First-principles data

Compound & System & Method & Wiberg bond order from Te to the ligand's alcohol O & Te–ligand Wiberg bond order (carboxyl O donor) & Lowest Te–hydroxide bond order (Wiberg) & Largest Te–hydroxide Wiberg bond order \\
\hline
Te(C$_6$H$_5$O$_7$)(OH)$_4$⁻ (aq) & octahedral, singlet, ligand bound by 1 alcohol O and 1 carboxyl O, protonated at carboxyl O; ligand, in any protonation state: citrate & ωB97M-V/SMD//B3LYP-D4 with no outer waters & 0.58 & 0.46 & 0.61 & 0.68 \\